{"compound": "FeNi₂", "space_group": "Cmcm", "system": "(001) facet, film thickness 3.5 Å", "method": "HISS", "remark": "doubtful: the cells may be in different spin or electronic states, so their differences needn't come from the stated change", "work function [eV]": 3.9}
{"compound": "PtNi₈", "space_group": "I4/mmm", "system": "(100) facet, film thickness 7.5 Å", "method": "PBEsol", "work function [eV]": 4.7}
{"compound": "Sc₃Au₂Cu", "space_group": "P4/mmm", "system": "(101) facet, film thickness 12.6 Å", "method": "MVS", "work function [eV]": 3.4}
{"compound": "BaCa₃Pd", "space_group": "I4mm", "system": "(100) facet, film thickness 8.6 Å", "method": "r²SCAN", "work function [eV]": 2.6}
{"compound": "FeCo2Pt5Ni2", "space_group": "P2/m", "system": "(110) surface, 4.6 Å film", "method": "PBEsol", "work function [eV]": 5.3}
{"compound": "Ir₃Ni", "space_group": "Pmmm", "system": "(110) facet, film thickness 4.4 Å", "method": "HSE06", "work function [eV]": 5.4}
{"compound": "AgInSn₂", "space_group": "P4/mmm", "system": "(110) facet, film thickness 4.7 Å", "method": "r²SCAN", "work function [eV]": 4.5}
{"compound": "CaPdBi", "system": "thin (100)-oriented layer, roughly 11 angstroms thick, using the ordered phase's crystallographic axes, outermost bismuth atoms replaced by antimony", "method": "LDA", "work function [eV]": 3.9}
{"compound": "Ta₄In", "space_group": "I4/m", "system": "(001) facet, film thickness 6.9 Å", "method": "HSE06", "work function [eV]": 3.6}
{"compound": "Al₂B₂N₃As", "space_group": "Cm", "system": "(010) facet, film thickness 4.0 Å", "method": "PBEsol", "remark": "doubtful: a label or description may not fit the structure that was computed", "work function [eV]": 4.3}
{"compound": "Pd₈AgZn₂", "system": "thin (010)-oriented layer, film thickness ~10 Å, plane indexed on the ordered lattice", "method": "r²SCAN", "work function [eV]": 4.8}
{"compound": "BaSr₈Ca₄", "space_group": "I4/m", "system": "(100) facet, film thickness 22.1 Å", "method": "HSE06", "work function [eV]": 2.6}
{"compound": "Mg₂YPd", "space_group": "Cmcm", "system": "(001) facet, film thickness 4.1 Å", "method": "HSE06", "work function [eV]": 2.8}
{"compound": "CaCu₄Zn₂", "system": "thin (101)-oriented layer, roughly 8 angstroms thick, using the ordered phase's crystallographic axes, outermost copper atoms replaced by gold", "method": "LDA", "work function [eV]": 5.0}
{"compound": "Mg₂Sc₂Zr", "system": "thin (001)-oriented layer, film thickness ~11 Å, plane indexed on the ordered lattice", "method": "HSE06", "work function [eV]": 3.0}
{"compound": "SrAgCu₂Sb₂", "space_group": "P3̄m1", "system": "(101̄0) facet, film thickness 3.8 Å", "method": "HSE06", "remark": "doubtful", "work function [eV]": 4.3}
{"compound": "CFTS (Cu₂FeSnS₄)", "space_group": "I4̄2m", "system": "(100) facet, film thickness 13.5 Å", "method": "PBEsol", "remark": "not the ground state", "work function [eV]": 5.3}
{"compound": "Pt2Al", "system": "(100) film, about 11 Å thick", "method": "rev-vdW-DF2", "work function [eV]": 5.0}
{"compound": "HfNb2WN4", "space_group": "P-6m2", "system": "(11-20) surface, 7.4 Å film", "method": "r²SCAN", "work function [eV]": 4.0}
{"compound": "BaAuGa₂", "system": "thin (112̄0)-oriented layer, film thickness ~9 Å, plane indexed on the ordered lattice", "method": "SCAN+rVV10", "work function [eV]": 3.2}
{"compound": "PrSn2", "space_group": "Cmmm", "system": "(100) surface, 4.5 Å film", "method": "PBEsol", "work function [eV]": 3.2}
{"compound": "Sc₆Se₅S", "space_group": "C2/m", "system": "(010) facet, film thickness 11.4 Å", "method": "PBEsol", "work function [eV]": 3.2}
{"compound": "Pt4Cu3Al3", "space_group": "P3m1", "system": "(11-20) surface, 4.2 Å film", "method": "r2SCAN+SOC", "work function [eV]": 4.9}
{"compound": "Ta₈Zn", "system": "thin (110)-oriented layer, about 14 Å thick, with niobium in place of the outermost tantalum", "method": "vdW-DF3-opt2", "work function [eV]": 4.8}
{"compound": "Mn₂Pd₃Au₆", "space_group": "C2/m", "system": "(001) facet, film thickness 9.8 Å", "method": "optB86b-vdW", "work function [eV]": 5.1}
{"compound": "MnTa2S6", "space_group": "C2/m", "system": "sheet, 1 layer", "method": "r2SCAN+D3(BJ)", "work function [eV]": 5.4}
{"compound": "VMo₄", "space_group": "C2/m", "system": "(010) facet, film thickness 4.4 Å", "method": "r2SCAN+SOC", "work function [eV]": 4.5}
{"compound": "Ba2LuWO6", "space_group": "Fm-3m", "system": "(110) surface, 8.8 Å film", "method": "N12", "work function [eV]": 3.2}
{"compound": "Pt2Cu", "space_group": "Cmcm", "system": "(100) surface, 5.6 Å film", "method": "r²SCAN", "work function [eV]": 5.3}
{"compound": "WAl", "system": "thin (001)-oriented layer, ~12 Å thick ({100} of the parent cubic lattice)", "method": "PBEsol", "work function [eV]": 3.7}
{"compound": "Co₂Ni₃Al₂", "space_group": "C2/m", "system": "(110) facet, film thickness 9.8 Å", "method": "PBEsol", "work function [eV]": 4.5}
{"compound": "AgSb₃", "space_group": "R3̄m", "system": "(101̄0) facet, film thickness 12.1 Å", "method": "PBEsol", "work function [eV]": 4.4}